Simulation summary

amorphous 2:1:1 indium-gallium-zinc oxide, In atom (bonded to 6 O; 3.91 Å from the defect) at an O vacancy holding one H (charge -1; as H on metal; the missing O was bonded to 1 In, 1 Ga and 1 Zn; nearest metals Ga at 1.5 Å, In at 1.8 Å, Zn at 2.1 Å, In at 3.6 Å and In at 3.6 Å) by LAK on r²SCAN geometries (remark: such values missed their lab check, which had only other elements; a learned potential made the glass; it may ionize in a larger cell; metals trap two of the electrons, and in HSE06 such forms are almost never as stable as charge +1) → QCC C_Q for In-115 -105 MHz
amorphous In2O3, In atom (bonded to 5 O; 2.90 Å from the defect) at interstitial H (charge -1; as H on metal; nearest metals In at 1.9 Å, In at 2.0 Å, In at 2.9 Å, In at 3.3 Å and In at 3.4 Å) by r2SCAN meta-GGA (remark: such values missed their lab check, which had only other elements; a learned potential made the glass; the structure isn't a minimum in HSE06; usually not the lowest form at this charge) → QCC C_Q for In-115 265 MHz, EFG asymmetry parameter η 0.32
amorphous 3:1:2 indium-gallium-zinc oxide, In atom (bonded to 6 O; 3.96 Å from the defect) at interstitial H (charge +1; as a hydroxyl; nearest metals In at 2.5 Å, Ga at 2.5 Å, In at 2.6 Å, In at 2.7 Å and Zn at 2.8 Å) by HSE06 on r²SCAN geometries (remark: such values missed their lab check, which had only other elements; a learned potential made the glass) → QCC C_Q for In-115 -279 MHz
amorphous In-Ga oxide (In:Ga = 1:2), In atom (bonded to 6 O; 3.25 Å from the defect) at an O vacancy holding one H (charge -1; as H on metal; the missing O was bonded to 1 In and 3 Ga; nearest metals Ga at 1.7 Å, Ga at 1.9 Å, Ga at 2.2 Å, In at 2.5 Å and Ga at 3.4 Å) by LAK on r²SCAN geometries (remark: such values missed their lab check, which had only other elements; a learned potential made the glass; it may ionize in a larger cell; metals trap two of the electrons, and in HSE06 such forms are almost never as stable as charge +1) → QCC C_Q for In-115 -170 MHz
amorphous In-Ga-Zn oxide (In:Ga:Zn = 10:1:1), In atom (bonded to 6 O; 3.56 Å from the defect) at interstitial H (charge +1; as a hydroxyl; nearest metals Zn at 2.5 Å, In at 2.7 Å, In at 2.8 Å, In at 2.8 Å and In at 3.4 Å) by r2SCAN meta-GGA (remark: such values missed their lab check, which had only other elements; a learned potential made the glass) → QCC C_Q for In-115 241 MHz, EFG asymmetry parameter η 0.48
amorphous 5:1:6 indium-gallium-zinc oxide, In atom (with a share of the trapped electrons; neighbours O at 2.06, 2.17, 2.35 and 2.48 Å; nearest metal In at 2.73 Å; 4.89 Å from the defect) at interstitial H (charge -1; as a hydroxyl; nearest metals Zn at 2.6 Å, In at 2.7 Å, Ga at 2.8 Å, Zn at 2.8 Å and In at 2.8 Å) by r2SCAN meta-GGA (remark: such values missed their lab check, which had only other elements; a learned potential made the glass; it may ionize in a larger cell; metals trap two of the electrons, and in HSE06 such forms are almost never as stable as charge +1) → QCC C_Q for In-115 -383 MHz, EFG asymmetry parameter η 0.72
amorphous In-Zn-O with In:Zn = 1:1, In atom (bonded to 6 O; 3.65 Å from the defect) at an O vacancy holding two H (charge +2; as one H on metal and a hydroxyl; the missing O was bonded to 2 In and 2 Zn; nearest metals Zn at 1.9 Å, In at 2.1 Å, Zn at 2.6 Å, In at 3.0 Å and In at 3.6 Å) by LAK on r²SCAN geometries (remark: such values missed their lab check, which had only other elements; a learned potential made the glass; the sign means little, as η is near 1) → QCC C_Q for In-115 132 MHz
amorphous In-Zn-O with In:Zn = 2:1, In atom (bonded to 5 O; 2.74 Å from the defect) at interstitial H (charge -1; as a hydroxyl; nearest metals Zn at 2.1 Å, Zn at 2.4 Å, In at 2.7 Å, In at 2.8 Å and In at 2.9 Å) by HSE06 on r²SCAN geometries (remark: such values missed their lab check, which had only other elements; a learned potential made the glass; it may ionize in a larger cell; metals trap two of the electrons, and in HSE06 such forms are almost never as stable as charge +1) → QCC C_Q for In-115 -257 MHz
amorphous In-Ga-Zn oxide (In:Ga:Zn = 4:1:1), In atom (bonded to 5 O at 2.06 to 2.20 Å), defect-free, quenched sample 6 by r2SCAN meta-GGA (remark: such values missed their lab check, which had only other elements; a learned potential made the glass; the sign means little, as η is near 1) → QCC C_Q for In-115 83 MHz, EFG asymmetry parameter η 0.94
amorphous In-Ga-Zn oxide (In:Ga:Zn = 1:2:1), In atom (bonded to 5 O; 3.56 Å from the defect) at interstitial H (charge -1; as H on metal; nearest metals Zn at 1.6 Å, Ga at 1.9 Å, Ga at 3.0 Å, Ga at 3.1 Å and Ga at 3.2 Å) by HSE06 on r²SCAN geometries (remark: such values missed their lab check, which had only other elements; a learned potential made the glass; usually not the lowest form at this charge) → QCC C_Q for In-115 193 MHz
amorphous In-Zn-O with In:Zn = 1:5, In atom (bonded to 6 O at 2.09 to 2.44 Å), non-defective cell, melt-quench realization 6 by HSE06 on r²SCAN geometries (remark: such values missed their lab check, which had only other elements; a learned potential made the glass) → QCC C_Q for In-115 163 MHz
amorphous 2:1:2 indium-gallium-zinc oxide, In atom (bonded to 6 O; 3.45 Å from the defect) at an O vacancy with one H 2.9 Å away (charge -1; as H on metal; the missing O was bonded to 2 Ga and 1 Zn; the metals nearest to the vacant site are In at 2.1 Å, In at 2.1 Å, Zn at 2.2 Å, Zn at 3.3 Å and Ga at 3.4 Å) by LAK on r²SCAN geometries (remark: such values missed their lab check, which had only other elements; a learned potential made the glass; it may ionize in a larger cell; metals trap two of the electrons, and in HSE06 such forms are almost never as stable as charge +1; includes a lasting rearrangement of the glass) → QCC C_Q for In-115 65 MHz
amorphous 3:2:1 indium-gallium-zinc oxide, In atom (bonded to 5 O; 3.90 Å from the defect) at an O vacancy holding two H (charge +2; as one H on metal and a hydroxyl; the missing O was bonded to 3 In and 1 Ga; nearest metals In at 2.1 Å, In at 2.2 Å, Ga at 2.4 Å, In at 2.4 Å and Ga at 3.7 Å) by HSE06 on r²SCAN geometries (remark: such values missed their lab check, which had only other elements; a learned potential made the glass) → QCC C_Q for In-115 -89 MHz
amorphous In-Ga-O with In:Ga = 3:1, In atom (with a share of the trapped electrons; neighbours O at 2.06, 2.13, 2.23 and 2.27 Å; nearest metal In at 2.71 Å; 2.03 Å from the defect) at an O vacancy with one H 3.7 Å away (charge -1; as H on metal; the missing O was bonded to 2 In and 1 Ga; the metals nearest to the vacant site are In at 2.0 Å, In at 2.0 Å, In at 3.4 Å, In at 3.4 Å and In at 3.5 Å) by LAK on r²SCAN geometries (remark: such values missed their lab check, which had only other elements; a learned potential made the glass; metals trap two of the electrons, and in HSE06 such forms are almost never as stable as charge +1) → QCC C_Q for In-115 323 MHz, EFG asymmetry parameter η 0.85
amorphous InGaZnO₄ with a low mass density of 5.53 g cm⁻³, In atom (bonded to 5 O; 3.93 Å from the defect) at an O vacancy with one H 3.2 Å away (charge -1; as H on metal; the missing O was bonded to 3 In and 1 Ga; the metals nearest to the vacant site are Zn at 1.4 Å, In at 1.8 Å, In at 2.3 Å, Ga at 3.0 Å and Ga at 3.5 Å) by r2SCAN meta-GGA (remark: such values missed their lab check, which had only other elements; a learned potential made the glass; metals trap two of the electrons, and in HSE06 such forms are almost never as stable as charge +1; includes a lasting rearrangement of the glass) → QCC C_Q for In-115 141 MHz, EFG asymmetry parameter η 0.85
amorphous In-Ga-O with In:Ga = 1:5, In atom (bonded to 5 O; 3.56 Å from the defect) at an O vacancy (charge 0; the missing O was bonded to 1 In and 2 Ga; nearest metals Ga at 1.5 Å, In at 1.8 Å, Ga at 2.3 Å, Ga at 3.2 Å and Ga at 3.4 Å) by HSE06 on r²SCAN geometries (remark: such values missed their lab check, which had only other elements; a learned potential made the glass) → QCC C_Q for In-115 142 MHz
amorphous In-Zn-O with In:Zn = 1:3, In atom (bonded to 5 O at 2.09 to 2.28 Å), non-defective cell, melt-quench realization 6 by HSE06 on r²SCAN geometries (remark: such values missed their lab check, which had only other elements; a learned potential made the glass) → QCC C_Q for In-115 -163 MHz
amorphous 2:3:1 indium-gallium-zinc oxide, In atom (neighbours O at 2.12, 2.14, 2.15, 2.19, 2.29 and 2.45 Å; nearest metal Ga at 3.16 Å; 2.88 Å from the defect) at interstitial H (charge +1; as a hydroxyl; nearest metals Ga at 2.5 Å, Zn at 2.6 Å, Zn at 2.8 Å, In at 2.9 Å and In at 2.9 Å) by r2SCAN meta-GGA (remark: such values missed their lab check, which had only other elements; a learned potential made the glass) → QCC C_Q for In-115 -176 MHz, EFG asymmetry parameter η 0.78
amorphous In-Zn oxide (In:Zn = 5:1), In atom (bonded to 6 O at 2.13 to 2.46 Å), defect-free, quenched sample 7 by HSE06 on r²SCAN geometries (remark: such values missed their lab check, which had only other elements; a learned potential made the glass) → QCC C_Q for In-115 197 MHz
amorphous 2:1:3 indium-gallium-zinc oxide, In atom (bonded to 5 O at 2.05 to 2.18 Å), non-defective cell, melt-quench realization 7 by HSE06 on r²SCAN geometries (remark: such values missed their lab check, which had only other elements; a learned potential made the glass) → QCC C_Q for In-115 167 MHz
amorphous In-Ga-Zn oxide (In:Ga:Zn = 3:1:1), In atom (bonded to 6 O; 3.19 Å from the defect) at interstitial H (charge -1; as a hydroxyl; nearest metals Zn at 2.5 Å, Ga at 2.7 Å, In at 2.7 Å, Zn at 2.7 Å and In at 2.9 Å) by HSE06 on r²SCAN geometries (remark: such values missed their lab check, which had only other elements; a learned potential made the glass; it may ionize in a larger cell; metals trap two of the electrons, and in HSE06 such forms are almost never as stable as charge +1) → QCC C_Q for In-115 -269 MHz
amorphous In-Ga oxide (In:Ga = 2:1), In atom (bonded to 5 O; to 6 O without the defect; 2.99 Å from the defect) at interstitial H (charge -1; as H on metal; nearest metals Ga at 1.6 Å, In at 2.5 Å, In at 2.8 Å, In at 3.0 Å and Ga at 3.2 Å) by LAK on r²SCAN geometries (remark: such values missed their lab check, which had only other elements; a learned potential made the glass; usually not the lowest form at this charge) → QCC C_Q for In-115 210 MHz
amorphous In-Ga oxide (In:Ga = 1:1), In atom (bonded to 4 O; 3.81 Å from the defect) at an O vacancy holding two H (charge 0; as two H on metals; the missing O was bonded to 2 In and 2 Ga; nearest metals Ga at 2.2 Å, Ga at 2.2 Å, In at 2.3 Å, In at 2.8 Å and In at 3.4 Å) by HSE06 on r²SCAN geometries (remark: such values missed their lab check, which had only other elements; a learned potential made the glass; the sign means little, as η is near 1) → QCC C_Q for In-115 244 MHz